Simulation summary

crystal; case; method; remark; result
Ge substituting for Si at the type-B CoSi2(111)/Si(111) interface; 1.95×10¹⁴ per cm²; DFT (r2SCAN); "the contact is strongly strained; an idealized interface; this method failed its lab check"; "energy with respect to the main interfacial site when replacing Si in the silicon interior 0.05 eV; substitutional dopant energy in the sixth silicon atomic layer from the interface, referenced to the primary interface site 0.05 eV; energy for Si-site substitution in the third atomic layer of Si with respect to the main interfacial site 0.05 eV; E(Si site, 2nd atomic layer of Si) − E(main interface site) 0.00 eV; site energy w.r.t. the main interface site (substitutional, 1st Si atomic layer) 0.11 eV; total energy with the impurity replacing Si in the first atomic layer of CoSi2 minus that with it at the main interface site 0.48 eV"
Si0.5Ge0.5/Si(111) heterostructure with an interfacial Ge or Si atom replaced by Pb; 1.95×10¹⁴ per cm²; hybrid DFT (HSE06); the alloy is an ordered stand-in; "energy with respect to the main interfacial site when replacing Si in the silicon interior 0.05 eV; site energy w.r.t. the main interface site (substitutional, 1st Si atomic layer) 0.00 eV; relative energy (Ge site in bulk-like Si0.5Ge0.5 vs. main interface site) 0.08 eV"
Ga_Ge at the GeO2/Ge(001) heterointerface; 1.55×10¹⁴ per cm²; DFT (r2SCAN); "energies inside the insulator are largely the cost of charging the slab; an idealized interface; this method failed its lab check"; "energy with respect to the main interfacial site when replacing Ge in the germanium interior 0.26 eV; substitutional dopant energy in the sixth germanium atomic layer from the interface, referenced to the primary interface site 0.22 eV; energy for Ge-site substitution in the third atomic layer of Ge with respect to the main interfacial site 0.22 eV; site energy w.r.t. the main interface site (substitutional, 1st Ge atomic layer) 0.00 eV; relative energy (Ge site in bulk-like GeO2 vs. main interface site) 1.60 eV"
boron replacing silicon at the interface of TiC(111) with 4H-SiC(0001); 3.05×10¹⁴ per cm²; DFT (r2SCAN); "a lone dopant may differ; an idealized interface; this method failed its lab check on Si and Ge"; "relative energy of the dopant on a bulk-like Si site in 4H-SiC, referenced to the main interface site 1.87 eV; substitutional site energy at Si in the fifth 4H-SiC atomic layer from the interface, measured from the main interface site 1.42 eV; ΔE for Si-site substitution in atomic layer 3 of 4H-SiC, relative to the main interface site 1.01 eV; energy of the impurity substituting for Si in the first atomic layer of 4H-SiC, relative to the main interface site 0.00 eV"
interfacial C occupying Ge or Si lattice sites in the SiO2/Si0.75Ge0.25(001) heterostructure; 1.66×10¹⁴ per cm²; hybrid DFT (HSE06); "energies inside the oxide are probably several eV too high; an idealized interface; this method failed its lab check"; "relative energy (Ge site in bulk-like Si0.75Ge0.25 vs. main interface site) 0.92 eV; substitutional impurity energy on the silicon site in the second atomic plane of Si0.75Ge0.25, referenced to the principal interface site 0.00 eV; relative energy (Si site in bulk-like SiO2 vs. main interface site) 5.76 eV"
Si(001)/NiSi(001) heterointerface with Te atoms occupying Si sites; 1.12×10¹⁴ per cm²; hybrid DFT (HSE06); "a nearly equal site gives another shift; the contact is strongly strained; an idealized interface; the same calculation in r2SCAN failed its lab check"; "energy with respect to the main interfacial site when replacing Si in the silicon interior 2.49 eV; energy for Si-site substitution in the third atomic layer of Si with respect to the main interfacial site 0.66 eV; E(Si site, 2nd atomic layer of Si) − E(main interface site) 0.02 eV; site energy w.r.t. the main interface site (substitutional, 1st Si atomic layer) 0.00 eV; relative energy (Si site in bulk-like NiSi vs. main interface site) 2.21 eV"
Pb_Ge at the GaAs/Ge(001) heterointerface; 1.55×10¹⁴ per cm²; DFT (r2SCAN); -; "energy with respect to the main interfacial site when replacing Ge in the germanium interior 0.24 eV; relative energy (Ge site in the 7th atomic layer of Ge vs. main interface site) 0.24 eV; energy for Ge-site substitution in the third atomic layer of Ge with respect to the main interfacial site 0.21 eV; E(Ge site, 2nd atomic layer of Ge) − E(main interface site) 0.34 eV; site energy w.r.t. the main interface site (substitutional, 1st Ge atomic layer) 0.00 eV"
Cu in an interfacial interstitial site of the Si-on-Si0.75Ge0.25(001) heterostructure; 1.66×10¹⁴ per cm²; DFT (r2SCAN); the alloy is an ordered stand-in; "energy of the interstitial configuration in the interior of the Si0.75Ge0.25 layer, measured from the primary interface site 0.09 eV; energy of the interstitial configuration at the interface, measured from the primary interface site 0.00 eV; interstitial energy in the silicon interior with respect to the main interface site 0.02 eV"
SiO2/Si0.75Ge0.25(001) heterojunction with an interfacial H interstitial; 1.66×10¹⁴ per cm²; DFT (r2SCAN); "another sort of site lies lower; energies inside the oxide are probably several eV too high; an idealized interface; this method failed its lab check"; "energy of the interstitial configuration in the interior of the Si0.75Ge0.25 layer, measured from the primary interface site 0.42 eV; energy of the dopant on an interfacial O site with respect to the main interface site -0.49 eV; energy of the interstitial configuration at the interface, measured from the primary interface site 0.00 eV; energy of the interstitial configuration in the interior of the SiO2 layer, measured from the primary interface site 0.98 eV; relative energy (O site in bulk-like SiO2 vs. main interface site) 0.87 eV"
TiSi(010)/Si(110) contact with S dopant atoms on interfacial Si sites; 1.59×10¹⁴ per cm²; hybrid DFT (HSE06); "the contact is strongly strained; an idealized interface; the same calculation in r2SCAN failed its lab check"; "energy with respect to the main interfacial site when replacing Si in the silicon interior 2.62 eV; energy for Si-site substitution in the third atomic layer of Si with respect to the main interfacial site 1.81 eV; site energy w.r.t. the main interface site (substitutional, 1st Si atomic layer) 0.00 eV; relative energy (Si site in bulk-like TiSi vs. main interface site) 1.15 eV"
Y3Si5(0001)/Si(111) contact with Al dopant atoms on interfacial Si sites; 1.3×10¹⁴ per cm²; DFT (r2SCAN); "an idealized interface; this method failed its lab check"; relative energy (Si site in bulk-like Y3Si5 vs. main interface site) -0.04 eV
Be in place of Ge or Si at the interface of Ge on Si(110); 1.59×10¹⁴ per cm²; DFT (r2SCAN); -; energy with respect to the main interfacial site when replacing Ge in the germanium interior -0.17 eV
H as an interstitial at the interface of In0.5Ga0.5As on InP(001); 1.43×10¹⁴ per cm²; DFT (r2SCAN); -; "energy of the interstitial configuration in the interior of the InP layer, measured from the primary interface site 0.02 eV; energy of the interstitial configuration at the interface, measured from the primary interface site 0.00 eV; energy of the interstitial configuration in the interior of the In0.5Ga0.5As layer, measured from the primary interface site -0.04 eV"
interfacial Sb occupying Ge or Si lattice sites in the SiO2/Si0.5Ge0.5(001) heterostructure; 1.62×10¹⁴ per cm²; DFT (r2SCAN); "a nearly equal site gives another shift; energies inside the oxide are probably several eV too high; an idealized interface; this method failed its lab check"; "total energy with the impurity replacing Si in the first atomic layer of Si0.5Ge0.5 minus that with it at the main interface site 2.28 eV; relative energy (Si site in bulk-like SiO2 vs. main interface site) 5.06 eV; relative energy (O site in bulk-like SiO2 vs. main interface site) 0.68 eV"
AlAs/GaAs(001) heterojunction with an interfacial H interstitial; 1.56×10¹⁴ per cm²; DFT (r2SCAN); a nearly equal site gives another shift; "energy of the interstitial configuration in the interior of the GaAs layer, measured from the primary interface site 0.07 eV; energy of the interstitial configuration at the interface, measured from the primary interface site 0.00 eV; energy of the interstitial configuration in the interior of the AlAs layer, measured from the primary interface site -0.02 eV"
As in place of Si at the interface of IrSi(001) on Si(111); 1.3×10¹⁴ per cm²; hybrid DFT (HSE06); "the contact is strongly strained; an idealized interface; the same calculation in r2SCAN failed its lab check"; "energy with respect to the main interfacial site when replacing Si in the silicon interior 0.84 eV; energy for Si-site substitution in the third atomic layer of Si with respect to the main interfacial site 0.44 eV; site energy w.r.t. the main interface site (substitutional, 1st Si atomic layer) 0.00 eV; relative energy (Si site in bulk-like IrSi vs. main interface site) 0.89 eV"
Ga_Si at the Ag(111)/Si(111) interface; 1.95×10¹⁴ per cm²; hybrid DFT (HSE06); "another sort of site lies lower; an idealized interface; the same calculation in r2SCAN failed its lab check"; "energy with respect to the main interfacial site when replacing Si in the silicon interior 0.67 eV; energy for Si-site substitution in the third atomic layer of Si with respect to the main interfacial site 0.42 eV; site energy w.r.t. the main interface site (substitutional, 1st Si atomic layer) 0.00 eV; site energy w.r.t. the main interface site (substitutional, 1st Ag atomic layer) -0.71 eV"
Sb in place of Si at the interface of WSi2(110) on Si(001); 1.12×10¹⁴ per cm²; DFT (r2SCAN); "a nearly equal site gives another shift; an idealized interface; this method failed its lab check"; "energy with respect to the main interfacial site when replacing Si in the silicon interior 0.89 eV; relative energy (Si site in the 7th atomic layer of Si vs. main interface site) 0.70 eV; energy for Si-site substitution in the third atomic layer of Si with respect to the main interfacial site 0.30 eV; E(Si site, 2nd atomic layer of Si) − E(main interface site) 0.09 eV; site energy w.r.t. the main interface site (substitutional, 1st Si atomic layer) 0.00 eV; relative energy (Si site in bulk-like WSi2 vs. main interface site) 2.45 eV"
Ga in place of Si at the interface of Sc3Si5(11-20) on Si(001); 1.12×10¹⁴ per cm²; hybrid DFT (HSE06); "a lone dopant may differ; an idealized interface; the same calculation in r2SCAN failed its lab check"; "energy with respect to the main interfacial site when replacing Si in the silicon interior 1.22 eV; energy for Si-site substitution in the third atomic layer of Si with respect to the main interfacial site 0.46 eV; E(Si site, 2nd atomic layer of Si) − E(main interface site) 0.15 eV; site energy w.r.t. the main interface site (substitutional, 1st Si atomic layer) 0.00 eV; relative energy (Si site in bulk-like Sc3Si5 vs. main interface site) 0.05 eV"
Pd(001) contact on GaAs(001) with Ga replaced by Si at the interface; 1.56×10¹⁴ per cm²; hybrid DFT (HSE06); "a lone dopant may differ; an idealized interface; the same calculation in r2SCAN failed its lab check on Si and Ge"; "relative energy (Ga site in bulk-like GaAs vs. main interface site) 1.89 eV; energy on the Ga site in the third GaAs atomic layer relative to the main interface site 0.91 eV; total energy with the impurity replacing Ga in the first atomic layer of GaAs minus that with it at the main interface site 0.00 eV"
Al substituting for Ge or Si at the interface between Si0.5Ge0.5 and the Ge(001) substrate; 1.55×10¹⁴ per cm²; DFT (r2SCAN); the alloy is an ordered stand-in; "relative energy (Si site in bulk-like Si0.5Ge0.5 vs. main interface site) 0.24 eV; relative energy (Ge site in bulk-like Si0.5Ge0.5 vs. main interface site) 0.24 eV"
In in place of Si at the interface of TiSi(001) on Si(111); 1.95×10¹⁴ per cm²; hybrid DFT (HSE06); "a nearly equal site gives another shift; the contact is strongly strained; an idealized interface; the same calculation in r2SCAN failed its lab check"; "energy with respect to the main interfacial site when replacing Si in the silicon interior 1.03 eV; energy for Si-site substitution in the third atomic layer of Si with respect to the main interfacial site 0.61 eV; E(Si site, 2nd atomic layer of Si) − E(main interface site) 0.00 eV; site energy w.r.t. the main interface site (substitutional, 1st Si atomic layer) 0.14 eV; relative energy (Si site in bulk-like TiSi vs. main interface site) 1.00 eV"
CoSi2(001)/Si0.5Ge0.5(001) heterojunction with Pd replacing Co at the interface; 1.62×10¹⁴ per cm²; DFT (r2SCAN); "the contact is strongly strained; an idealized interface; this method failed its lab check"; "relative energy (Si site in bulk-like Si0.5Ge0.5 vs. main interface site) 1.82 eV; relative energy (Ge site in bulk-like Si0.5Ge0.5 vs. main interface site) 1.75 eV; energy of the interstitial configuration at the interface, measured from the primary interface site 0.16 eV; energy on the Co site in the third CoSi2 atomic layer relative to the main interface site 0.00 eV; relative energy (Co site in bulk-like CoSi2 vs. main interface site) -0.22 eV"
interfacial Fe occupying Al or Ga lattice sites in the AlN/GaN(0001) heterostructure; 2.85×10¹⁴ per cm²; hybrid DFT (HSE06); -; "relative energy (Ga site in bulk-like GaN vs. main interface site) 0.08 eV; total energy with the impurity replacing Ga in the first atomic layer of GaN minus that with it at the main interface site 0.06 eV; substitutional impurity energy on the aluminum site in the second atomic plane of AlN, referenced to the principal interface site 0.00 eV; relative energy (Al site in bulk-like AlN vs. main interface site) 0.00 eV"